formula	space group	experiment	method	result
Ca₂Ge₃O₈	C2/m, no. 12	-	Boltzmann equation in r2SCAN+rVV10	Wigner coherence term as a fraction of the total lattice thermal conductivity at room temperature (r2SCAN, Boltzmann transport) 5.57 %; max/min LTC anisotropy at room temperature (DFT-r2SCAN + BTE) 1.65; smallest principal value of the lattice thermal conductivity tensor at room temperature from r²SCAN with van der Waals interactions 6.87 W/(m·K); mean fractional phonon linewidth at room temperature from r²SCAN Boltzmann transport calculations 2.27 %; BTE-calculated mean phonon thermal conductivity κ_ph at room temperature using the r²SCAN functional 8.54 W/(m·K)
yttrium indate (YInO₃)	P6₃cm, no. 185	-	Boltzmann equation in r2SCAN	Wigner coherence term as a fraction of the total lattice thermal conductivity at room temperature (r2SCAN, Boltzmann transport) 4.37 %; max/min LTC anisotropy at room temperature (DFT-r2SCAN + BTE) 1.10; minimum over directions of the lattice thermal conductivity κ_l at room temperature from r2SCAN Boltzmann transport 12.12 W/(m·K); mode-averaged phonon linewidth normalized by frequency at room temperature with the r2SCAN meta-GGA 1.8 %; BTE-calculated mean phonon thermal conductivity κ_ph at room temperature using the r²SCAN functional 12.52 W/(m·K)
Al2BiSb	I-42d	-	Boltzmann equation in r2SCAN+rVV10	Wigner coherence term as a fraction of the total lattice thermal conductivity at room temperature (r2SCAN, Boltzmann transport) 0.49 %; max/min LTC anisotropy at room temperature (DFT-r2SCAN + BTE) 1.13; minimum over directions of the lattice thermal conductivity κ_l at room temperature from r2SCAN Boltzmann transport 16.86 W/(m·K); mean fractional phonon linewidth at room temperature from r²SCAN Boltzmann transport calculations 0.27 %; r²SCAN+rVV10 κ_l,avg at room temperature 18.35 W/(m·K)
tetragonal barium molybdate(VI)	-	-	Boltzmann equation in r2SCAN	Wigner coherence term as a fraction of the total lattice thermal conductivity at room temperature (r2SCAN, Boltzmann transport) 8.92 %; max/min LTC anisotropy at room temperature (DFT-r2SCAN + BTE) 1.24; smallest principal value of the lattice thermal conductivity tensor at room temperature calculated with the r²SCAN functional 2.23 W/(m·K); mean fractional phonon linewidth at room temperature from r²SCAN Boltzmann transport calculations 2.36 %; BTE-calculated mean phonon thermal conductivity κ_ph at room temperature using the r²SCAN functional 2.58 W/(m·K)
K2As2P	Fmmm	-	Boltzmann equation in r2SCAN+rVV10	Wigner coherence term as a fraction of the total lattice thermal conductivity at room temperature (r2SCAN, Boltzmann transport) 15.00 %; max/min LTC anisotropy at room temperature (DFT-r2SCAN + BTE) 1.19; minimum over directions of the lattice thermal conductivity κ_l at room temperature from r2SCAN Boltzmann transport 0.80 W/(m·K); mean fractional phonon linewidth at room temperature from r²SCAN Boltzmann transport calculations 7.80 %; r²SCAN+rVV10 κ_l,avg at room temperature 0.86 W/(m·K)
chalcopyrite silver gallium diselenide	-	thermal conductivity 0.011 W/(cm K) (chalcopyrite, single crystal)	Boltzmann equation in r2SCAN	Wigner coherence term as a fraction of the total lattice thermal conductivity at room temperature (r2SCAN, Boltzmann transport) 14.80 %; max/min LTC anisotropy at room temperature (DFT-r2SCAN + BTE) 1.14; minimum over directions of the lattice thermal conductivity κ_l at room temperature from r2SCAN Boltzmann transport 0.77 W/(m·K); mean fractional phonon linewidth at room temperature from r²SCAN Boltzmann transport calculations 5.08 %; average κ_L (r2SCAN, 300 K) 0.83 W/(m·K)
CsPd₂O₃	R3̄m, no. 166	-	Boltzmann equation in r2SCAN	Wigner coherence term as a fraction of the total lattice thermal conductivity at room temperature (r2SCAN, Boltzmann transport) 3.90 %; max/min LTC anisotropy at room temperature (DFT-r2SCAN + BTE) 4.62; minimum over directions of the lattice thermal conductivity κ_l at room temperature from r2SCAN Boltzmann transport 1.88 W/(m·K); mean fractional phonon linewidth at room temperature from r²SCAN Boltzmann transport calculations 1.19 %; average κ_L (r2SCAN, 300 K) 6.41 W/(m·K)
CuAu-ordered InAlAs₂	-	-	Boltzmann equation in r2SCAN	Wigner coherence term as a fraction of the total lattice thermal conductivity at room temperature (r2SCAN, Boltzmann transport) 0.19 %; κ_L,max/κ_L,min (r2SCAN, 300 K) 1.37; smallest principal value of the lattice thermal conductivity tensor at room temperature calculated with the r²SCAN functional 20.49 W/(m·K); mode-averaged phonon linewidth normalized by frequency at room temperature with the r2SCAN meta-GGA 0.4 %; BTE-calculated mean phonon thermal conductivity κ_ph at room temperature using the r²SCAN functional 25.48 W/(m·K)